compound, case, method, remark, indium-115 quadrupolar coupling C_Q [MHz]
amorphous indium gallium zinc oxide with an atomic ratio of In:Ga:Zn = 3:2:1, "In atom (bonded to 5 O; to 4 O without the defect; 3.06 Å from the defect) at interstitial H (charge +1; as a hydroxyl; nearest metals In at 2.6 Å, Ga at 2.6 Å, In at 2.8 Å, In at 3.1 Å and In at 3.1 Å)", LAK on r2SCAN geometries, "such values missed their lab check, which had only other elements; a learned potential made the glass; includes a lasting rearrangement of the glass", -238